Simulation summary

formula  space group  system  functional  remark  result
Hg$_5$BeTe$_6$  #8  (010) surface, 13.5 Å thick film  DFT-PBEsol  -  calculated bandgap 0.58 eV
Nb$_2$Ti$_2$ZrN$_5$  #107  (110) surface, 8.7 Å thick film  optB88-vdW  -  work function Φ 3.03 eV
CaAg2SnS4  I-42m  (100) surface, 15.3 Å film  sX-LDA  -  calculated bandgap 1.89 eV
CrZr$_2$N$_3$  #71  (010) surface, 6.7 Å thick film  DFT-PBEsol  -  work function Φ 2.88 eV
Zn$_5$AuPd$_4$  #123  (110) surface, 6.1 Å thick film  r2SCAN+rVV10+SOC  -  work function Φ 4.65 eV
In$_2$Pd$_4$Ti$_3$  #164  -  DFT-HSE06  -  calculated bandgap 0.00 eV
InFeMn$_2$N  #123  neutral indium monovacancy, supercell of 30 atoms  TM  -  density of states within about 0.4 eV of the Fermi energy 0.645 states/eV per atom; near-E$_F$ spin polarization -45.28 %; total spin magnetic moment of the cell 51.59 Bohr magnetons; largest on-site spin moment 3.334 Bohr magnetons
Cu$_2$FeSc$_8$  #12  (110) surface, 13.4 Å thick film  DFT-HSE06  doubtful: it includes the strain energy of another functional's geometry  E$_{surf}$ 1.56 J/m^2
double perovskite AlSr$_2$SbO$_6$  -  neutral antimony monovacancy, 40-atom cell, μ$_i$ = μ$_i$(pure element)  MACE-MPA-0 (machine-learned potential)  -  E$_f$ 10.58 eV
ZrCoNiSn  F-43m  Ir substituting for Co, 1 in 8  DFT-r2SCAN  -  relative change in mean atomic volume 1.170 %
ScZrGa4  Imm2  (010) surface, 13.1 Å film  PET-OMAD-S (machine-learned potential)  -  E$_{surf}$ 1.54 J/m^2
Al$_2$W$_3$Zr$_3$C$_4$  #156  substitutional niobium impurity at the zirconium site (site 2 of 3), on 1 of 12 sublattice sites  SOGGA  -  density of states within about 0.4 eV of the Fermi energy 0.421 states/eV per atom